First-principles data

Calculations on Hf1 Ir1 Pd1 Sc1 [F-43m, No. 216] with PBEsol yield a bulk elastic modulus of 173 GPa.

With MACE-MPA-0 (machine-learned potential), we obtain for Sc2MnNi2Sn [P-3m1] a bulk elastic modulus of 80 GPa.

Calculations on BaAs2 [P21/m] with PBEsol yield a bulk elastic modulus of 39 GPa.

With SOGGA, we obtain for Ge1 Ir2 Zn1 [Fm-3m, No. 225] a bulk elastic modulus of 256 GPa.

With PBEsol, we obtain for Ge1 Mo1 O4 [I41md, No. 109] a bulk elastic modulus of 226 GPa.

Calculations on Ba3Bi2O8 [R-3m] with MACE-MPA-0 (machine-learned potential) yield a bulk elastic modulus of 56 GPa.

Calculations on Ba2 Na1 Sr1 [Pmmm, No. 47] with PET-MAD-S 1.6 (machine-learned potential) (remark: doubtful: it relaxed to a cell whose proportions differ from the given one's by over 8%) yield a bulk elastic modulus of 8 GPa.

With PET-MAD-S 1.6 (machine-learned potential), we obtain for F6 Sr1 Zn2 [P-31m, No. 162] a bulk elastic modulus of 74 GPa.

Calculations on Ni1 Ru1 V1 [P-6m2, No. 187] with PET-OMat-S (machine-learned potential) yield a bulk elastic modulus of 228 GPa.

With PBEsol, we obtain for Hf1 N2 Nb2 Ti1 [Pm, No. 6] a bulk elastic modulus of 231 GPa.

With EAM (force field), we obtain for L12 AgCu3 [Pm-3m] a bulk elastic modulus of 107 GPa.

Calculations on Al2 Ga1 N4 Sc1 [Pmm2, No. 25] with PBEsol yield a bulk elastic modulus of 181 GPa.

Calculations on HfTi2S3Se3 [P3m1] with rVV10 yield a bulk elastic modulus of 38 GPa.

With PBEsol, we obtain for Al2 O1 Y6 [Fm-3m, No. 225] a bulk elastic modulus of 68 GPa.

With MACE-MPA-0 (machine-learned potential), we obtain for Ag2 Cd1 Ge1 Se1 Te3 [Cm, No. 8] a bulk elastic modulus of 35 GPa.

With HSE06, we obtain for Cd1 F6 He2 Sn1 [Fm-3m, No. 225] a bulk elastic modulus of 70 GPa.

With SevenNet-l3i5 (machine-learned potential), we obtain for C1 Ti1 W1 [I41md, No. 109] (remark: doubtful: it relaxed to a cell whose proportions differ from the given one's by over 8%) a bulk elastic modulus of 224 GPa.

With PBEsol, we obtain for C1 Hf1 N1 Zr1 [Pmn21, No. 31] a bulk elastic modulus of 232 GPa.

Calculations on Mo3 Nb1 [P4/mmm, No. 123] with LDA yield a bulk elastic modulus of 266 GPa.

Calculations on O3 Pb1 W1 [Pm-3m, No. 221] with HSE06 yield a bulk elastic modulus of 223 GPa.

With PET-MAD-S 1.6 (machine-learned potential), we obtain for Ba4SbTe2Cl [I4/mmm] a bulk elastic modulus of 28 GPa.

Calculations on Ge2 O6 Zr1 [Cm, No. 8] with rigid-ion Morse (force field) (remark: doubtful) yield a bulk elastic modulus of 222 GPa.

Calculations on Nb5 Pt1 [C2/m, No. 12] with HSE06 yield a bulk elastic modulus of 207 GPa.

With PET-OMAD-S (machine-learned potential), we obtain for Ir2 Sc3 Zn1 [P4/mmm, No. 123] a bulk elastic modulus of 124 GPa.